Calculated properties

When Bi2O7Ti2 (Fd-3m) is measured, the band gap is 2.9 eV (powder) and the band gap is 3.0 eV. With r2SCANh, we obtain for Bi2O7Ti2 in No. 19 a calculated smallest valence-to-conduction band separation at the same k-point of 3.63 eV, a calculated E_g^SOC of 3.38 eV, a volumetric mass density of 7.33 g/cm^3 and a ΔE vs. competing phases of 21 meV atom⁻¹.
With HSE06, we obtain for BePdSe2 in No. 131 a calculated smallest valence-to-conduction band separation at the same k-point of 1.80 eV and a calculated E_g^SOC of 1.12 eV.
When AsS4Tl3 (Pnma) is measured, the band gap is 1.8 eV. With r2SCAN+rVV10, we obtain for AsS4Tl3 in No. 217 a calculated smallest valence-to-conduction band separation at the same k-point of 1.61 eV.
With HSE06, we obtain for Nb3O6Y in No. 182 a calculated smallest valence-to-conduction band separation at the same k-point of 2.20 eV.